Formula, Space group, System, Functional, Remark, Result
theta-aluminium oxide, -, "hafnium dopant on an aluminum site, charge 0, spin 1/2, on the Al site with 6 O at a mean 1.93 Å, about Cs symmetry, nucleus: Al with 6 O at 1.84 to 2.00 Å, 4.39 Å from the atom with the most spin", PBEsol on HSE06 geometries, "the sign means little, as η is near 1", quadrupole coupling eQVzz/h of ²⁷Al 4.19 MHz
wurtzite aluminum nitride, P63mc, "gold dopant on an aluminum site, charge +2, spin 1, about C3v symmetry, nucleus: Al with 4 N at 1.87 to 1.96 Å, 3.11 Å from the atom with the most spin, mean of 3 alike", r2SCAN on HSE06 geometries, -, quadrupole coupling eQVzz/h of ²⁷Al 5.85 MHz; net spin on the atom (in its Voronoi cell) 0.003 electrons